DFT results

Within DFT-LDA, CSe (Pnma) (external pressure of 0.5 GPa) is found to have a median optical excitation energy of 4.531 eV.

KNaPo (P4/nmm) was studied in WC, where its median optical excitation energy equals 3.960 eV.

Mg2Cd2ZnSe5 (Imm2) (on the lattice of Mg2Cd2ZnS5) was studied in DFT (PBEsol), where its median optical excitation energy equals 5.774 eV.

NaLiRaSnSe4 (I-4) was studied in DFT (PBEsol), where its median optical excitation energy equals 4.960 eV.

Within r2SCAN meta-GGA, K3Ag3SbAs (R3m) (external pressure of 1.5 GPa) is found to have a median optical excitation energy of 3.165 eV.

Within HSE06+BSE, RbICl6 (R-3m) is found to have a median optical excitation energy of 4.843 eV.

Within r2SCAN meta-GGA, chalcopyrite zinc tin phosphide (+2% isotropic strain within the (001) plane) is found to have a median optical excitation energy of 4.213 eV, an elastic strain energy of 6.125 meV atom⁻¹ and an average of the two in-plane principal stresses (tension taken as positive) of 2.156 GPa.

Within r2SCAN meta-GGA, Sr5BiPO2 (Cm) (with the lattice vectors of Ba5BiPO2) is found to have a median optical excitation energy of 3.389 eV.

AgNbO3 (silver niobate) (C2/m) was studied in LAK, where its median optical excitation energy equals 6.955 eV.

Within MVS, Cs5AuO2Se (P4/mmm) is found to have a median optical excitation energy of 7.043 eV.

CuAlW2O8 (P-3m1) was studied in DFT (PBEsol), where its median optical excitation energy equals 6.955 eV.

Within r²SCAN+D3(BJ), AuCl3 (gold(III) chloride) (P21/c) is found to have a median optical excitation energy of 4.519 eV.

Within r2SCAN meta-GGA, PbGe2SSe2 (Imm2) is found to have a median optical excitation energy of 2.826 eV.

Within r2SCAN meta-GGA, Ca5BiPO2 (Cm) is found to have a median optical excitation energy of 4.187 eV.

Within r2SCAN meta-GGA, K2MgCl2I2 (I4/mmm) (external pressure of 0.5 GPa) is found to have a median optical excitation energy of 8.677 eV.

Cu2ZnSiTe4 (Aem2) was studied in DFT (PBEsol), where its median optical excitation energy equals 2.946 eV and its ΔE relative to the I-42m configuration equals 3.295 meV atom⁻¹.

Within TASK, Cs6BiSbTe6 (R3m) is found to have a median optical excitation energy of 6.233 eV.

Within r2SCAN meta-GGA, Hf3S2SeTe3 (R3) is found to have a median optical excitation energy of 2.075 eV.

BaSrNH (P63mc) (with the lattice vectors of BaCaNH) was studied in r2SCAN meta-GGA, where its median optical excitation energy equals 4.800 eV.

Within DFT (PBEsol), cubic lead zirconate (Pm-3m) is found to have a median optical excitation energy of 5.685 eV.

Within rev-vdW-DF2, Sb2Te3 (P21/m) is found to have a median optical excitation energy of 1.278 eV.

Within r2SCAN meta-GGA, ScCuO3 (Pbcm) (on the lattice of YCuO3) is found to have a median optical excitation energy of 2.893 eV.

Within DFT (PBEsol), cubic lanthanum aluminate is found to have a median optical excitation energy of 8.638 eV.

Ca2OsBiO6 (R-3) (-2% biaxial strain in the (0001) plane) was studied in HSE12 (remark: doubtful: the result may have an error that comes from the set-up or the analysis), where its median optical excitation energy equals 7.493 eV.

Within r²SCAN+rVV10, Mg2Ge5ZnO8 (P4mm) is found to have a median optical excitation energy of 5.609 eV.

AgSnTlS3 (Cmcm) was studied in DFT-LDA, where its median optical excitation energy equals 2.986 eV.

In3Ga5P7Sb (Pm) was studied in LAK, where its median optical excitation energy equals 4.799 eV.

Mg2Ta2O7 (C2/m) (uniaxially strained by -0.5% along [100]) was studied in HSE06+BSE, where its median optical excitation energy equals 9.000 eV.

Al3B3N3SbP2 (P31m) (+1.5% isotropic strain within the (0001) plane) was studied in r2SCAN meta-GGA, where its median optical excitation energy equals 5.785 eV, its elastic strain energy equals 6.734 meV atom⁻¹ and its average of the two in-plane principal stresses (tension taken as positive) equals 5.800 GPa.

Within HSE06+BSE, BeHg3S4 (P-43m) is found to have a median optical excitation energy of 4.385 eV.

Within rev-vdW-DF2, SeO2 (Pmc21) (+0.75% biaxial strain in the (100) plane) (remark: doubtful: it relaxed to a cell whose proportions differ from the given one's by over 8%) is found to have a median optical excitation energy of 6.245 eV, an elastic strain energy of 0.003 meV atom⁻¹ and an average of the two in-plane principal stresses (tension taken as positive) of 0.380 GPa.

Within LAK, Cs2AgSbF6 (Fm-3m) is found to have a median optical excitation energy of 9.684 eV.